Computed values

As2HfS2 (P-3m1, #164) by Boltzmann equation in r2SCAN+rVV10 (remark: without scattering by electrons) => ratio of the lattice thermal conductivity in r2SCAN with dispersion forces at 300 K in the best direction to that in the worst 22.9, lattice thermal conductivity in its worst direction at 300 K by the Boltzmann equation in r2SCAN 1.39 W/(m K), mean lattice thermal conductivity at 300 K by the Boltzmann equation in r2SCAN 21.61 W/(m K)
ZnWO3F2 (C2/m) by r2SCANh => magnetic moment 0.00 μB per atom
BaS2SeSn (Pnma, #62) by HSE06+D3 => volume 24.5 Å³ per atom
ordered Cs2.5Rb0.5InBiAs (Cm, #8) by r2SCAN+rVV10 => shear modulus 6 GPa, Young's modulus 16 GPa
BMoO3 (R-3c, #167), temperature: 300 by r²SCAN (remark: without scattering by spins) => lattice thermal conductivity in its best direction at 300 K by the Boltzmann equation in r2SCAN 34.18 W/(m K), mean lattice thermal conductivity with one isotope of each element at 300 K by the Boltzmann equation in r2SCAN 35.42 W/(m K), lattice thermal conductivity along a at 300 K by the Boltzmann equation in r2SCAN 34.18 W/(m K), lattice thermal conductivity along b at 300 K by the Boltzmann equation in r2SCAN 34.18 W/(m K), lattice thermal conductivity along c at 300 K by the Boltzmann equation in r2SCAN 30.62 W/(m K)
Rb2VF4 (I4/mmm), temperature: 300 by Boltzmann equation in PET-OMat, on a structure that the potential relaxed and DFT didn't => share of the lattice thermal conductivity that is tunnelling between modes at 300 K by the Boltzmann equation in a learned potential 12.00 %, share of the heat-carrying phonons' scattering that is by four-phonon collisions at 300 K by the Boltzmann equation in a learned potential 17.0 %, free path beyond which half of the heat is carried at 300 K by the Boltzmann equation in a learned potential 4.7 nm, lattice thermal conductivity along a at 300 K by the Boltzmann equation in a learned potential 1.98 W/(m K), lattice thermal conductivity along b at 300 K by the Boltzmann equation in a learned potential 1.98 W/(m K), lattice thermal conductivity along c at 300 K by the Boltzmann equation in a learned potential 1.06 W/(m K)
CsAu3In6 (P-3m1) by r²SCAN => formation energy -0.31 eV per atom
H3Mg3NO8Zn (P21, #4) by r2SCAN+rVV10 => shear modulus 30 GPa, Young's modulus 78 GPa
Be2C3Si2 (P42/nmc, #137) by r²SCAN => magnetic moment 0.00 μB per atom
Al9Bi2PbSb7Te (R3m, #160) by r²SCAN => density 5.02 g/cm³, cohesive energy 3.21 eV/atom
Cu2MgO4 (I41/amd, #141), (001) surface plane by r2SCAN+U => ionization energy 6.07 eV
O5Rb4Te (P-1, #2) by r²SCAN => formation energy -1.51 eV per atom
CaF18NOP3 (P1, #1) by r2SCAN+rVV10 => shear modulus 8 GPa, Young's modulus 21 GPa
boron monosulfide (R-3, #148) by r²SCAN => density 2.47 g/cm³, energy above competing phases 67 meV/atom, cohesive energy 4.96 eV/atom
Al3B3Ga2O12 (P21/c, #14) by HSE06 => calculated least direct gap 6.51 eV
MgNiO3 (R-3, #148), temperature: 300 by r2SCAN+U => lattice thermal conductivity along c at 300 K by the Boltzmann equation in r2SCAN+U 18.81 W/(m K), rise in the lattice thermal conductivity in r2SCAN+U at 300 K with one isotope of each element 2.7 %